DFT results

Crystal & System & Theory & Remark & Result \\
\hline
ZrO$_{2}$ (polar orthorhombic, No. 29) doped with In and Nb on 12.5% and 12.5% of the cation sites respectively & no applied stress, one quasirandom Zr$_{24}$In$_{4}$Nb$_{4}$O$_{64}$ supercell, single-domain homogeneous reversal, Pbcm-mediated, O crossing from one side of the cation planes to the other & DFT-r2SCAN & not checked against measurements & energy barrier for polarization reversal 131.1 meV per formula unit; ΔE between final and initial polarization states, E$_{final}$ − E$_{initial}$, with dopants kept on their original sites 2.9 meV per formula unit; c-axis spontaneous polarization, half the polarization change on switching 69.8 μC cm⁻² \\
Ga-doped polar orthorhombic Hf$_{0.5}$Zr$_{0.5}$O$_{2}$ (Pca2₁) with Ga on 6.25% of cation sites and charge-compensating vacancies on 1.56% of O sites & (111) film biaxially strained by +1%, one Hf$_{15}$Zr$_{15}$Ga$_{2}$O$_{63}$ SQS, P reversal in 32 f.u., lowest path found, path unconstrained & HSE06 on r2SCAN+rVV10 geometries & not checked against measurements & energy barrier for polarization reversal 27.4 meV per formula unit \\
Ce-doped polar orthorhombic Hf$_{0.5}$Zr$_{0.5}$O$_{2}$ (Pca2₁) with Ce on 6.25% of cation sites & (111) film, +3% biaxial strain, Hf$_{15}$Zr$_{15}$Ce$_{2}$O$_{64}$ SQS cell, homogeneous polarization switching via Pbcm with O crossing the cation planes & DFT (LDA) & not checked against measurements & energy barrier for polarization reversal 170.0 meV per formula unit; ΔE between final and initial polarization states, E$_{final}$ − E$_{initial}$, with dopants kept on their original sites -10.7 meV per formula unit; c-axis spontaneous polarization, half the polarization change on switching 74.7 μC cm⁻² \\
Al$_{0.75}$Sc$_{0.25}$N (wurtzite), Gd content 2.08% of cation sites & fully relaxed, one Al$_{35}$Sc$_{12}$GdN$_{48}$ SQS, lowest unconstrained polarization switching pathway found for 48 f.u. & DFT (LDA) & not checked against measurements & energy barrier for polarization reversal 69.4 meV per formula unit \\
lanthanum- and yttrium-doped Pca2_1 Hf$_{0.5}$Zr$_{0.5}$O$_{2}$ with the two dopants on 3.12% and 3.12% of the cation sites respectively and 1.56% of the O sites vacant for charge compensation & no applied stress, one quasirandom Hf$_{15}$Zr$_{15}$LaYO$_{63}$ supercell, single-domain homogeneous reversal, Pbcm-mediated, O crossing from one side of the cation planes to the other & r2SCAN+rVV10 & not checked against measurements & energy barrier for polarization reversal 141.0 meV per formula unit; ΔE between final and initial polarization states, E$_{final}$ − E$_{initial}$, with dopants kept on their original sites -2.7 meV per formula unit; c-axis spontaneous polarization, half the polarization change on switching 65.8 μC cm⁻² \\
Sc-substituted polar orthorhombic ZrO$_{2}$ with Sc on 6.25% of cation sites, having compensating vacancies on 1.56% and uncompensated vacancies on 1.56% of its O sites & zero pressure, single Zr$_{30}$Sc$_{2}$O$_{62}$ SQS realization, uniform (no nucleation or domain walls) switching through the tetragonal phase & DFT (LDA) & not checked against measurements & energy barrier for polarization reversal 33.5 meV per formula unit; ΔE between final and initial polarization states, E$_{final}$ − E$_{initial}$, with dopants kept on their original sites 11.5 meV per formula unit; c-axis spontaneous polarization, half the polarization change on switching 52.4 μC cm⁻² \\
AlN (wurtzite), Sc content 33.3% of cation sites & (0001) film with ε$_{xx}$ = ε$_{yy}$ = +3% in the film plane, one Al$_{32}$Sc$_{16}$N$_{48}$ SQS supercell, all dipoles reversed together via the layered hexagonal structure & HSE06 on r2SCAN+rVV10 geometries & not checked against measurements & energy barrier for polarization reversal 65.4 meV per formula unit \\
Ge-doped polar orthorhombic ZrO$_{2}$ (Pca2₁) with Ge on 6.25% of cation sites & (001) film biaxially strained by -3%, one Zr$_{30}$Ge$_{2}$O$_{64}$ SQS, P reversal in 32 f.u., lowest path found, path unconstrained & DFT-r2SCAN & not checked against measurements; the path passes a structure below both polar states & energy barrier for polarization reversal 7.8 meV per formula unit \\
ZrO$_{2}$ (polar orthorhombic, No. 29) doped with Y and Ta on 6.25% and 6.25% of the cation sites respectively & (001) film, 0% biaxial strain, Zr$_{28}$Y$_{2}$Ta$_{2}$O$_{64}$ SQS cell, homogeneous polarization switching via Pbcm with O crossing the cation planes & DFT-PBEsol & not checked against measurements & energy barrier for polarization reversal 134.4 meV per formula unit; ΔE between final and initial polarization states, E$_{final}$ − E$_{initial}$, with dopants kept on their original sites -0.5 meV per formula unit; c-axis spontaneous polarization, half the polarization change on switching 66.7 μC cm⁻² \\
AlN (wurtzite, P6_3mc) & (0001) film with ε$_{xx}$ = ε$_{yy}$ = -1% in the film plane, all dipoles reversed together via the layered hexagonal structure & r2SCAN+rVV10 & not checked against measurements & energy barrier for polarization reversal 519.0 meV per formula unit \\
polar orthorhombic (Pca21) Hf0.5Zr0.5O2 with Gd on 6.25% of the cation sites and compensating vacancies on 1.56% of the O sites & stress-free, one quasi-random Hf15Zr15Gd2O63 cell, uniform polarization reversal with the polar and spacer layers swapping roles & DFT-r2SCAN & not checked against measurements & energy barrier for polarization reversal 48.1 meV per formula unit; ΔE between final and initial polarization states, E$_{final}$ − E$_{initial}$, with dopants kept on their original sites 17.7 meV per formula unit; c-axis spontaneous polarization, half the polarization change on switching 46.2 μC cm⁻² \\
aluminum- and titanium-doped Pca2_1 ZrO$_{2}$ with the two dopants on 12.5% and 6.25% of the cation sites respectively and 3.12% of the O sites vacant for charge compensation & zero external stress, one special quasi-random Zr$_{26}$Al$_{4}$Ti$_{2}$O$_{62}$ cell, domain-wall-free switching with interchange of the spacer and polar layers & DFT-r2SCAN & not checked against measurements & energy barrier for polarization reversal 21.5 meV per formula unit; ΔE between final and initial polarization states, E$_{final}$ − E$_{initial}$, with dopants kept on their original sites 4.0 meV per formula unit; c-axis spontaneous polarization, half the polarization change on switching 37.3 μC cm⁻² \\
Ti-doped polar orthorhombic ZrO$_{2}$ (Pca2₁) with Ti on 6.25% of cation sites & zero external stress, one special quasi-random Zr$_{30}$Ti$_{2}$O$_{64}$ cell, domain-wall-free switching with interchange of the spacer and polar layers & DFT-r2SCAN & not checked against measurements; another path to the same state is lower & energy barrier for polarization reversal 55.3 meV per formula unit \\
polar orthorhombic (Pca21) ZrO2 with La on 6.25% of the cation sites, Si on 3.12% of the cation sites and compensating vacancies on 1.56% of the O sites & stress-free, one quasi-random Zr29La2SiO63 cell, uniform polarization reversal with oxygen crossing the cation planes, through Pbcm & DFT-r2SCAN & not checked against measurements & energy barrier for polarization reversal 131.4 meV per formula unit; ΔE between final and initial polarization states, E$_{final}$ − E$_{initial}$, with dopants kept on their original sites 22.5 meV per formula unit; c-axis spontaneous polarization, half the polarization change on switching 75.1 μC cm⁻² \\
AlN (wurtzite), Sc content 25% of cation sites & (0001) film biaxially strained by +2%, one Al$_{36}$Sc$_{12}$N$_{48}$ SQS, P reversal in 48 f.u., lowest path found, path unconstrained & DFT-r2SCAN & not checked against measurements & energy barrier for polarization reversal 63.3 meV per formula unit \\
polar Pca2₁ phase of ZrO$_{2}$ with 12.5 cat.% Y and F on 6.25% of anion sites & zero pressure, single Zr$_{28}$Y$_{4}$O$_{60}$F$_{4}$ SQS realization, uniform (no nucleation or domain walls) switching through the tetragonal phase & DFT (LDA) & not checked against measurements; the tetragonal structure is distorted & energy barrier for polarization reversal 57.3 meV per formula unit; ΔE between final and initial polarization states, E$_{final}$ − E$_{initial}$, with dopants kept on their original sites 18.2 meV per formula unit; c-axis spontaneous polarization, half the polarization change on switching 49.2 μC cm⁻² \\
Al$_{0.83}$Sc$_{0.17}$N (wurtzite), Lu content 2.08% of cation sites & unstressed, one Al$_{39}$Sc$_{8}$LuN$_{48}$ SQS, uniform polarity inversion across the flat-layer hexagonal state & DFT (LDA) & not checked against measurements & energy barrier for polarization reversal 109.9 meV per formula unit; ΔE between final and initial polarization states, E$_{final}$ − E$_{initial}$, with dopants kept on their original sites 1.1 meV per formula unit; c-axis spontaneous polarization, half the polarization change on switching 123.1 μC cm⁻² \\
ZnO (wurtzite), Mg content 8.33% of cation sites & fully relaxed, one Zn$_{44}$Mg$_{4}$O$_{48}$ SQS, lowest unconstrained polarization switching pathway found for 48 f.u. & r2SCAN+rVV10 & not checked against measurements & energy barrier for polarization reversal 63.4 meV per formula unit \\
wurtzite Al0.83Sc0.17N with In on 16.7% of the cation sites & stress-free, one quasi-random Al32Sc8In8N48 cell, lowest unconstrained path found for polarization reversal in 48 formula units & DFT-PBEsol & not checked against measurements & energy barrier for polarization reversal 80.0 meV per formula unit \\
Lu-doped polar orthorhombic HfO$_{2}$ (Pca2₁) with Lu on 6.25% of cation sites and charge-compensating vacancies on 1.56% of O sites & fully relaxed, one Hf$_{30}$Lu$_{2}$O$_{63}$ SQS, lowest unconstrained polarization switching pathway found for 32 f.u. & DFT (LDA) & not checked against measurements & energy barrier for polarization reversal 52.0 meV per formula unit \\
polar orthorhombic (Pca21) Hf0.25Zr0.75O2 with Ce on 6.25% of the cation sites & stress-free, one quasi-random Zr23Hf7Ce2O64 cell, uniform polarization reversal through the tetragonal structure & r2SCAN+rVV10 & not checked against measurements & energy barrier for polarization reversal 40.6 meV per formula unit; ΔE between final and initial polarization states, E$_{final}$ − E$_{initial}$, with dopants kept on their original sites 2.6 meV per formula unit; c-axis spontaneous polarization, half the polarization change on switching 51.3 μC cm⁻² \\
Ga$_{0.75}$Sc$_{0.25}$N (wurtzite), B content 12.5% of cation sites & fully relaxed, one Ga$_{30}$Sc$_{12}$B$_{6}$N$_{48}$ SQS, lowest unconstrained polarization switching pathway found for 48 f.u. & DFT-r2SCAN & not checked against measurements & energy barrier for polarization reversal 62.1 meV per formula unit \\
wurtzite GaN with Y on 16.7% of the cation sites & stress-free, one quasi-random Ga40Y8N48 cell, uniform polarization reversal through the layered hexagonal structure & DFT-r2SCAN & not checked against measurements & energy barrier for polarization reversal 365.0 meV per formula unit; ΔE between final and initial polarization states, E$_{final}$ − E$_{initial}$, with dopants kept on their original sites 2.7 meV per formula unit \\
Cr-doped polar orthorhombic ZrO$_{2}$ (Pca2₁) with Cr on 6.25% of cation sites and charge-compensating vacancies on 1.56% of O sites & zero pressure, single Zr$_{30}$Cr$_{2}$O$_{63}$ SQS realization, uniform (no nucleation or domain walls) switching through the tetragonal phase & DFT-PBEsol & not checked against measurements & energy barrier for polarization reversal 64.1 meV per formula unit; ΔE between final and initial polarization states, E$_{final}$ − E$_{initial}$, with dopants kept on their original sites 28.1 meV per formula unit; c-axis spontaneous polarization, half the polarization change on switching 47.5 μC cm⁻² \\